Formula, Space group, Case, Functional, Remark, Result
C4Cl6, C2/m, at 6 GPa, vdW-DF3-opt1, -, orientationally averaged effective hole mass (harmonic average) 1.009 m0
ScGeBiTe4, -, "2D slab, strained +1.5% along both in-plane axes", vdW-DF2, -, orientationally averaged effective hole mass (harmonic average) 0.651 m0; strain energy 2.988 meV atom⁻¹; mean normal membrane stress (tension positive) 1.326 N/m
trigonal KCsTeSe, "P3m1, trigonal", constrained to the CsRbTeSe lattice, PBEsol+D3(BJ), -, orientationally averaged effective hole mass (harmonic average) 1.785 m0
monoclinic POF, "P2_1, monoclinic", uniaxial strain ε = +3.6% along [001], rVV10, doubtful, orientationally averaged effective hole mass (harmonic average) 1.237 m0
rhombohedral GaNaO2, "R-3m, rhombohedral", -, DFT-HSE06, doubtful, orientationally averaged effective hole mass (harmonic average) 1.234 m0
monoclinic Ti2LuYO7, "C2, monoclinic", -, DFT-r2SCAN, doubtful, orientationally averaged effective hole mass (harmonic average) 1.798 m0
trigonal AlInP2, "P3m1, trigonal", constrained to the InAlAs2 lattice, AK13, -, orientationally averaged effective hole mass (harmonic average) 0.408 m0
rhombohedral MgCN2, "R-3m, rhombohedral", uniaxial strain ε = -3% along [0001], DFT-r2SCAN, -, orientationally averaged effective hole mass (harmonic average) 1.151 m0; strain energy 11.24 meV atom⁻¹; applied uniaxial stress (σ > 0 for tension) -10.83 GPa
monoclinic BiNb2TaO10, "Cm, monoclinic", under 8 GPa, DFT-PBEsol, -, orientationally averaged effective hole mass (harmonic average) 1.841 m0
orthorhombic Au2TlKI4, "I222, orthorhombic", -, DFT (LDA), -, orientationally averaged effective hole mass (harmonic average) 3.275 m0
CuAu-ordered AlInAs2, -, under 2 GPa, DFT-r2SCAN, -, orientationally averaged effective hole mass (harmonic average) 0.184 m0
monoclinic ScOF, P21/c, +1% biaxial strain in the (001) plane, DFT-PBEsol, doubtful, orientationally averaged effective hole mass (harmonic average) 1.595 m0